[DFT (r2SCAN)] In2O3 (amorphous), In atom (neighbours O at 2.10, 2.12, 2.16 and 2.21 Å; H at 1.90 Å; nearest metal In at 3.28 Å; 1.9 Å from the defect) at interstitial H (charge -1; as H on metal; nearest metals In at 1.9 Å, In at 2.0 Å, In at 2.8 Å, In at 3.0 Å and In at 3.3 Å) (remark: such values missed their lab check, which had only other elements; a learned potential made the glass; usually not the lowest form at this charge; the sign means little, as η is near 1): quadrupole coupling C_Q of ¹¹⁵In = -172 MHz, field-gradient asymmetry η = 0.98
[RPBE on rescaled r2SCAN geometries] NiAl [Pm-3m, #221], cleavage along the (210) plane, cleaved between atomic layers 0.64 Å apart, one surface Ni-terminated and the other Al-terminated (remark: not checked against measurements; may be of another magnetic state): relaxed work of separation (both faces together, in the 1×1 cell) = 3.64 J/m², rigid work of separation (both faces together, unrelaxed) = 3.82 J/m², peak traction (in rigid separation, estimated at r2SCAN's peak opening) = 22.8 GPa
[LC-ωPBE-D3(BJ)/SMD//B3LYP-D4] the aqueous cleavage of the Si-N bond of Si(NH2)F2-NHSiH3 (a cluster model of silicon nitride) by HF with HCl, 3 further explicit waters, etchant at 1 mol/L, its parts already together, associative path (remark: this method missed its lab check; probably overstates the barrier, as another protonated group would leave first; ωB97M-V's Si-N barriers are far below those from measured etch rates): Gibbs energy barrier at 25 °C (largest rise from the reactants or any minimum reached first) = 63.4 kJ/mol, log10 of the Eyring rate per bond in s⁻¹ (25 °C, 1 mol/L of preassociated etchant) = 1.7
[PBE0-D3(BJ) on r2SCAN+rVV10 geometries] Si28B6P4O75 glass (a borophosphosilicate with Si, B and P in the atomic proportions 14:3:2), reaction Si-O + HCl → Si-Cl + H-O of one molecule with one Si-O bond, one bond selected for low E_TS, r = 1.61 Å, CN(attacked Si) = 4 O, CN(leaving O) = 2 Si, θ(Si–O–Si) = 140° (remark: the glass is a bond-switching model): calculated gap of the cell at Γ (before the molecule comes) = 7.63 eV, calculated gap of the cell at Γ (with the molecule beside it, before it reacts) = 7.72 eV
[LC-ωPBE-D3(BJ)/SMD//B3LYP-D4] Si(OSiH3)(SiH3)2-H cluster (model of silicon's native oxide) with its Si-H bond oxidized by H2O2 and HCl in aqueous solution, extra explicit H2O: 3, etchant: 1 M and preassociated, oxidation: multistep (remark: this method missed its lab check; in ωB97M-V/SMD it lies below a neighboring minimum, so is no barrier from that side): Gibbs energy of the first transition state relative to the separated reactants (Si-O forms and 2 H transfers, 25 °C) = 104.6 kJ/mol
[DFT (r2SCAN)] amorphous 5:1:6 indium-gallium-zinc oxide, O atom (bonded to 1 In and 3 Zn; to 2 In and 2 Zn without the defect; 2.31 Å from the defect) at an O vacancy holding two H (charge +2; as one H on metal and a hydroxyl; the missing O was bonded to 4 Zn; nearest metals Zn at 1.9 Å, Zn at 1.9 Å, Zn at 2.0 Å, Zn at 2.0 Å and Ga at 3.6 Å) (remark: not checked against measurements; a learned potential made the glass; without the cell's charged background, about 0.2 eV higher per unit of positive charge; with the core hole its sign may differ): initial-state O 1s binding-energy shift (relative to its element's mean in the defect-free film) = 0.41 eV, initial-state O 1s binding-energy shift (relative to the same atom without the defect) = 0.54 eV
[r2SCAN+rVV10] amorphous phase of La2Si2O7, reaction La-O + NH3 → La-NH2 + H-O of one molecule with one La-O bond, attack at the La of one LaO8 unit, on a typical 2.43 Å bond whose leaving O is linked to 1 Si and 2 La at 108° and 157° to it (remark: barely checked against measurements; a learned potential made the glass; other bonds change too; probably about 0.2 eV too low, to judge by coupled cluster on molecules; the search is unsure in glasses with a metal; includes a lasting rearrangement of the glass; a higher saddle may lie on the way): transition-state energy (relative to the free gas and the empty glass) = 1.27 eV
[LDA on r2SCAN+rVV10 geometries] nitrogen substituting for oxygen at the 180-degree domain wall on (21-30) in wurtzite ZnO, kinked IDB*, kink spacing 2½ cells, migrating by kink motion, charge state -1, one defect per 89 Å² of wall (remark: not checked against measurements; uncorrected for its images' field, which can attract the wall): binding energy to the wall (positive if they attract) = 0.032 eV, size of its energy difference between the two domains = 0.000 eV
[r2SCAN+rVV10] a shorted capacitor of polar (Pca21) ZrO2 (001) between Ti-ended TiN(111) electrodes, 8 cation planes thick, rock-salt TiN strained to fit the film, abrupt single-domain model, polarization counted from cubic fluorite, with 1/2 O removed and 1/2 N added for each outermost cation at its top interface, polarized away from the top interface (remark: not checked against measurements): out-of-plane strain in the film's middle (relative to the bulk at the same in-plane lattice) = 0.2 %, mean out-of-plane polar cation-anion offset in the bulk = 0.29 Å
[DFT (PBEsol)] GaN, layered hexagonal, buckling suppressed by constraint, cation-site dopants Be (4.17%) and Sn (4.17%), 0 GPa, Ga44Be2Sn2N48 quasirandom supercell, single configuration (remark: the same calculation in HSE06 missed its lab check): calculated band gap (counting any defect levels) = 1.3 eV
[DLPNO-CCSD(T)/CBS//B3LYP-D4 plus ωB97M-V/SMD solvation with no outer waters] the aqueous equilibrium [TeO(OH)2(H2O)] + C4H6O6 ⇌ [Te(C4H4O6)(OH)2] + 2 H2O, ligand, in any protonation state: L-tartrate (remark: not checked against measurements, and ωB97M-V/SMD's mean absolute error on binding constants is 9.3 log units): log10 of the equilibrium constant at 25 °C = 6.1
[r2SCAN+rVV10//rev-vdW-DF2] HCOOH adsorbed on Ru(0001) precovered with 1.9 chd per nm², 1.59 nm² cell, chd: 1,3-cyclohexadiene (remark: the same calculation in rev-vdW-DF2 missed its lab check on clean surfaces): adsorption energy (negative if bound) = -0.80 eV